DFT results

Crystal	Space group	Case	Functional	Hole transport effective mass m*σ from HSE06 bands [m_0]
2H-SiC	-	carriers: both	a thermal average over PBEsol's bands (fitted to HSE06's, with spin-orbit coupling)	1.179
MoS2	P63/mmc	carriers: holes	a thermal average over PBEsol's bands (fitted to HSE06's)	0.632
CdBe3Se4	Pmn2_1	carriers: holes	a thermal average over PBEsol's bands (fitted to HSE06's, with spin-orbit coupling)	0.582
MoO3	Ama2	carriers: holes	a thermal average over PBEsol's bands (fitted to HSE06's)	1.651
ordered BeTe0.5Se0.5	I-42d	carriers: holes	a thermal average over PBEsol's bands (fitted to HSE06's, with spin-orbit coupling)	0.527
chalcopyrite CuAlTe2	-	carriers: holes	a thermal average over PBEsol's bands (fitted to HSE06's, with spin-orbit coupling)	0.532
LiZrPtIn	F-43m	carriers: holes	a thermal average over PBEsol's bands (fitted to HSE06's, with spin-orbit coupling)	0.894
BN	P-6m2	carriers: holes	a thermal average over PBEsol's bands (fitted to HSE06's)	1.609